DFT results

According to r2SCAN+D3(BJ), a neutral Te vacancy (site 3 of 8) in NbW3Te8 (Pm) (24-atom cell, from the pure elements) has a formation energy of 2.99 eV.
According to r²SCAN, a (001)-oriented film of tantalum carbide (about 11 Å thick) has a density of states within about 0.2 eV of the Fermi energy of 0.332 states/eV per atom.
According to SCAN, ordered K1.5Na0.5TeO3 (P-3) has a hole conductivity effective mass (directional harmonic mean) of 2.032 m0 and a K2TeO3–Na2TeO3 mixing energy (P-3 endmembers as reference) of 10.10 meV/atom.
At the LDA level, a nanosheet of MoSeTe (P63mc) (1 layer) (remark: doubtful) shows an EA of 4.39 eV.
At the r2SCAN+rVV10 level, P substituting for S in Sb2SSeTe (P-1) (1 in 6) (remark: doubtful: it includes the strain energy of another functional's geometry) shows a substitution energy of 1.19 eV.
According to optB86b-vdW, vanadium substituting for Ti in TiMoTe4 (P-6m2) (25% V) has a density of states within about 0.4 eV of the Fermi energy of 0.419 states/eV per atom, a spin polarization ratio near the Fermi energy of 20.65 %, a net spin magnetisation per cell of 1.673 Bohr magnetons and a maximum local spin moment of 1.186 Bohr magnetons.
At the PBE+D3(BJ) level, a sheet of 1T-HfS2 (P-3m1) (1 layer) shows a cleavage energy of 0.40 J/m^2.
At the HSEsol level, a neutral Mg antisite on the Te site in ordered Mg0.5Hg0.5Se0.5Te0.5 (R3m) (28-atom cell) shows a theoretical largest energy gap near the Fermi level of 0.885 eV, a theoretical energy gap between occupied and unoccupied states of 0.000 eV and a maximum local spin moment of 0.099 Bohr magnetons.
According to GGA-PBEsol, Cd substituting for Li in LiZn3SbO6 (R-3c) (1 in 4) has a lattice parameter a of 9.159 Å, a c-axis length of 10.92 Å, a mean distance between the dopant and its 6 nearest neighbours of 2.324 Å and a relative change in mean atomic volume of 3.237 %.
At the GGA-PBEsol level, a neutral Ga vacancy in ScCu2GaO4 (P-3m1) (32-atom cell) shows a net spin magnetisation per cell of 3 Bohr magnetons and a maximum local spin moment of 0.214 Bohr magnetons.
At the HSE06@PBE level, the (11-20) facet of ordered AlAs0.5Sb0.5 (P3m1) (4.2 Å film) shows an IP of 5.82 eV.
According to LDA, TaMo4 (I4/m) has an atomic volume of 15.5 Å3/atom.
At the GGA-PBEsol level, a neutral Mg vacancy in Li2Mg (Cmcm) (36-atom cell) shows a density of states within about 0.4 eV of the Fermi energy of 0.487 states/eV per atom.
According to GGA-PBE, the (110) facet of ordered HfTa0.5Nb0.5C2 (P4/mmm) (11.4 Å film) has a vacuum work function of 3.47 eV.
At the GGA-PBE level, Sc3Ga2AlN6 (P3m1) shows a lattice parameter a of 3.358 Å and a c-axis length of 15.98 Å.
According to PBE+D3(BJ), a nanosheet of ReSTe (P63mc) (2 layers) has a cleavage energy of 0.71 J/m^2.
According to GGA-PBEsol, Ca12N4As3P (Pm) has an atomic volume of 20.7 Å3/atom.
At the GGA-PBE level, the (001) facet of rock salt hafnium nitride (4.5 Å film) shows a vacuum work function of 2.82 eV. Experimentally, HfN (Fm-3m) has a work function of 3.7 eV.
According to LDA, a nanosheet of antimony selenide (Pnma) (1 layer) has a theoretical band gap of 0.80 eV. Experiment gives bulk Sb2Se3 (orthorhombic, Pnma) a band gap of 1.2 eV.
At the GGA-PBE level, the (100) surface of SnPtTe4 (C2/m) (10.9 Å film) (remark: doubtful: it includes the strain energy of another functional's geometry) shows a surface energy σ of 0.02 J/m^2.
At the PBE+D3(BJ) level, SrCa2PbO (P4/mmm) (remark: doubtful: the cell and its end members may not have kept one structure) shows a Sr3PbO–Ca3PbO mixing energy (Pm-3m endmembers as reference) of 24.06 meV/atom.
According to GGA-PBEsol, a (111)-oriented film of indium (about 9 Å thick, with W for the outermost In) has an average nearest-neighbor distance ⟨dNN⟩ of 2.816 Å, a thickness t measured between outermost atomic centres of 6.515 Å and a nearest-neighbour separation between a substitutional atom and the host film of 2.684 Å.
According to HSE06@PBE, MoSSe (C2/m) has a theoretical direct gap Eg,dir of 1.804 eV.
At the LDA level, the (001) facet of ordered RuGe0.5Si0.5 (P21) (14.5 Å film) shows a vacuum work function of 4.83 eV.